Task: estimate the r²SCAN+rVV10 result for interstitial Ag in Mg14 Sn1 Te16 (space group Imm2, orthorhombic).
Answer: effective volume of one added silver atom 29.4 Å3 and ΔM_tot of the cell on adding one Ag atom 0.00 μ_B

Task: estimate the r2SCAN meta-GGA result for Cs1 Sc3 Se6 Th2 (space group P3̄m1, trigonal).
Answer: K0 70 GPa

Task: estimate the HSE06 hybrid DFT result for Ca1 Cd1 Fe1 Ga1 O5 (space group P2₁2₁2₁, orthorhombic).
Answer: calculated energy gap 2.78 eV

Q: What does DD-RSH-CAM with spin-orbit coupling give for In3 Se6 Y1 (space group R3, rhombohedral)?
A: The calculated energy gap is 1.23 eV.

Q: What does r2SCAN meta-GGA give for Ge2 Pt5 Rh1 (space group P2₁/m, monoclinic)?
A: The formation energy per atom is -0.33 eV per atom.

Q: What does r²SCAN+D4 give for Al2 Bi1 F3 O3 (space group Pnma, orthorhombic)?
A: The V/N is 11.4 A^3/atom.

Task: estimate the r2SCAN meta-GGA result for Be3 Te5 Zn2 (space group P2₁, monoclinic).
Answer: calculated energy gap 2.39 eV

Task: estimate the r2SCAN meta-GGA result for the (101) surface of SrCaPd (space group Pnma).
Answer: electron work function 2.63 eV

Q: What does r2SCAN meta-GGA give for Ag1 C2 Sc2 Ta1 (space group P6₃/mmc, hexagonal)?
A: The calculated energy gap is 0.00 eV.

Task: estimate the r2SCAN meta-GGA result for Ba1 S3 Sb6 Sc6 Sr2 Zr6 (space group Pmmn, orthorhombic).
Answer: formation energy per atom -1.22 eV per atom

Q: What does HSE06 hybrid DFT give for As4 Ga2 Ge1 Zn1 (space group P4̄2c, tetragonal)?
A: The calculated energy gap is 0.92 eV.

Task: estimate the DFT (PBEsol) result for Fe4 Ga1 Sb1 (space group P6̄2m, hexagonal).
Answer: V/N 14.9 A^3/atom

Task: estimate the r2SCAN meta-GGA result for Co1 Ni2 Ta1 (space group Cmcm, orthorhombic).
Answer: formation energy per atom -0.26 eV per atom

Q: What does HSE06 hybrid DFT give for O6 Sn1 Zr2 (space group P4₂/mnm, tetragonal)?
A: The calculated smallest valence-to-conduction band separation at the same k-point is 4.38 eV, the calculated band gap including spin-orbit coupling is 4.39 eV, the crystallographic density Dx is 5.84 g/cm³ and the energy relative to competing phases is 58 meV/atom.

Task: estimate the r2SCAN meta-GGA result for Na2 P1 Pt8 (space group Amm2, orthorhombic).
Answer: K0 159 GPa

Task: estimate the a fit to the RPA's screening (on r²SCAN's bands) result for gallium nitride.
Answer: inverse range of the dielectric screening 1.42 Å⁻¹

Q: What does r²SCAN+rVV10 give for O2 S1 Se1 Zr2 (space group P4/nmm, tetragonal)?
A: The magnetic moment is 0.00 Bohr magnetons per atom.

Q: What does a learned potential (on structures that it relaxed and DFT didn't) give for Al10 Gd12 Mg3 O48 Si6 (space group R3̄, rhombohedral) (ion: Cu, by: interstitial, directions: 1)?
A: The lowest barrier to long-range interstitial Cu migration from a machine-learned interatomic potential is 3.87 eV.

Q: What does HSE06 with spin-orbit coupling where it matters, at 300 K give for Al4 Ba1 O7 (space group Pmn2₁, orthorhombic)?
A: The electron density-of-states effective mass (HSE06) is 0.41 m_e.

Task: estimate the r2SCAN meta-GGA result for Ce2 Li1 Os3 (space group C2/m, monoclinic).
Answer: shear modulus G 26 GPa and modulus of elasticity in tension 73 GPa

Q: What does r²SCAN+U+rVV10 give for the (021) face of Cs1 Mo1 O7 Re1 (space group Cc, monoclinic) (remark: perhaps lowered by a distortion)?
A: The surface energy σ is 0.52 J/m2.

Task: estimate the r2SCAN meta-GGA result for the (20-21) surface of VN (space group P63/mmc).
Answer: surface energy σ 2.47 J/m2

Q: What does r2SCAN meta-GGA give for Ac1 Ge2 (space group P6/mmm, hexagonal)?
A: The crystallographic density Dx is 7.81 g/cm³, the energy relative to competing phases is 45 meV/atom, the cohesive energy is 4.42 eV per atom and the N(EF) is 0.57 per eV per atom.

Task: estimate the HSEsol result for Lu17 O42 Pb2 Ta5 (space group P1, triclinic).
Answer: magnetic moment 0.00 Bohr magnetons per atom